Simulation summary

formula & symmetry & case & method & remark & result \\
\hline
GeCS4 & I-4 & Sb substituting for Ge, 1 in 5 & r2SCAN+D3(BJ) & - & total spin magnetic moment of the cell 1 μB; largest on-site spin moment 0.140 μB \\
trigonal WMoSe2Te2 & P3m1 & tellurium-site bismuth (BiTe) (next to 3 W), sublattice concentration 1/8 & TASK & doubtful: the moment doesn't fit the electron count, so bands are partly filled on this k-mesh & total spin magnetic moment of the cell 0.875 μB; largest on-site spin moment 0.135 μB \\
tetragonal Na2Li2Ba3SrH12 & P-4m2 & lithium-site lead (PbLi), sublattice concentration 1/4 & PBE+D3(BJ) & doubtful: the moment doesn't fit the electron count, so bands are partly filled on this k-mesh & total spin magnetic moment of the cell 0.711 μB; largest on-site spin moment 0.047 μB \\
trigonal Zn3In2S6 & P3m1 & neutral vacancy on the indium sublattice (VIn) (6-fold site), 33-atom supercell & PBE+D3(BJ) & doubtful: the moment doesn't fit the electron count, so bands are partly filled on this k-mesh & total spin magnetic moment of the cell 1.348 μB; largest on-site spin moment 0.166 μB \\
rhombohedral HgZnSeTe & R3m & zinc-site copper (CuZn), sublattice concentration 1/7 & DFT-HSE06 & doubtful & total spin magnetic moment of the cell 2.999 μB \\
monoclinic RbNaH2O2 & Pm & oxygen-site fluorine (FO) (5-fold site), ε_biaxial = +1%, strain plane (001) in the ordered-cell basis, F doping level 25% & DFT-PBEsol & doubtful: the moment doesn't fit the electron count, so bands are partly filled on this k-mesh & total spin magnetic moment of the cell 0.804 μB; largest on-site spin moment 0.049 μB \\
trigonal Li2BrI & P3m1 & neutral vacancy on the bromine sublattice (VBr), 36-atom supercell & PBE+D3(BJ) & - & total spin magnetic moment of the cell 0.999 μB; largest on-site spin moment 0.037 μB \\
ZnSe2O5 & Pbcn & neutral Se vacancy, 32-atom cell & DFT-r2SCAN & - & total spin magnetic moment of the cell 1.997 μB; largest on-site spin moment 1.081 μB \\
hexagonal SnC & P63mc & neutral vacancy on the tin sublattice (VSn) (site 4 of 4), 48-atom supercell & r2SCAN+D3(BJ)-ATM & doubtful & total spin magnetic moment of the cell 4 μB \\
monoclinic Al2B3N4P & Cm & neutral vacancy on the nitrogen sublattice (VN) (next to 2 B), 30-atom supercell & mBJ & doubtful: the moment doesn't fit the electron count, so bands are partly filled on this k-mesh & total spin magnetic moment of the cell 0.875 μB; largest on-site spin moment 0.101 μB \\
trigonal In6As5Sb & P3m1 & neutral antimony-on-indium antisite defect (SbIn) (site 6 of 6), 36-atom supercell & DFT-PBEsol & doubtful & total spin magnetic moment of the cell 0.233 μB; largest on-site spin moment 0.021 μB \\
monoclinic ZnCr2O2Se2 & Cm & selenium-site phosphorus (PSe) (site 2 of 3), sublattice concentration 1/8 & PBEsol+U & doubtful: the moment doesn't fit the electron count, so bands are partly filled on this k-mesh & total spin magnetic moment of the cell 23.12 μB; largest on-site spin moment 3.225 μB \\
rhombohedral KBe2BO3F2 & R32 & oxygen-site chlorine (ClO), sublattice concentration 1/12 & DFT-PBEsol & - & total spin magnetic moment of the cell 1 μB; largest on-site spin moment 0.276 μB \\
B1 LiCl & - & lithium-site lead (PbLi), sublattice concentration 1/16 & DFT-PBE & - & total spin magnetic moment of the cell 1 μB; largest on-site spin moment 0.508 μB \\
GeSi2N4 & Cc & Bi substituting for Ge, 1 in 4 & DFT-PBE & - & total spin magnetic moment of the cell 0.997 μB; largest on-site spin moment 0.173 μB \\
trigonal MgGe2Br6 & P-3m1 & germanium-site indium (InGe), sublattice concentration 1/8 & DFT (LDA) & doubtful: the moment doesn't fit the electron count, so bands are partly filled on this k-mesh & total spin magnetic moment of the cell 0.527 μB; largest on-site spin moment 0.126 μB \\